Calculated properties

At the the study of a defect in HSE06 (with r2SCAN's lattice and size correction) level, H in an interstitial position in 3C-SiC shows a donor ionisation energy EC − ED calculated with HSE06 of 0.46 eV, a HSE06 acceptor ionisation energy of the defect, measured from the top of the valence band of 1.77 eV, a min(ET − EV, EC − ET) for the deepest defect level in HSE06 of 0.46 eV and a HSE06 defect formation energy of interstitial hydrogen in the +1 charge state (Fermi level at the VBM, H₂ gas reservoir) of 1.29 eV.
At the HSE level, Bi₂MgCdZnI₁₂ [P312, #149] shows a calculated band gap of 3.16 eV.
At the r2SCAN+rVV10 level, ThSb3N [P21/m] shows a formation enthalpy of -0.87 eV atom⁻¹.
At the r²SCAN level, PdZrTe₂ [R3̄m, #166] shows a cell volume per atom of 24.7 Å³ per atom.
According to HSE, BiNi₂GaO₆ [R3, #146] has a calculated Eg^dir of 2.24 eV, a ρ of 7.55 g/cc and a signed distance to the hull of all other phases (positive above) of 66 meV per atom.
At the HSE level, BaGeSiO₅ [P2₁2₁2₁, #19] shows a calculated Eg^dir of 5.64 eV, a ρ of 4.11 g/cc and a signed distance to the hull of all other phases (positive above) of 22 meV per atom.
According to r²SCAN, NdAlO₃ [Imma, #74] has a r2SCAN high-frequency relative permittivity of 4.24.
According to the study of a defect (r2SCAN, against HSE06's band edges, with one trapped carrier's self-interaction removed), Ga substituting for Ge in pyrite-type GeO₂ has a defect formation energy E_f (EF at midgap, most favorable chemical potentials) of 2.01 eV.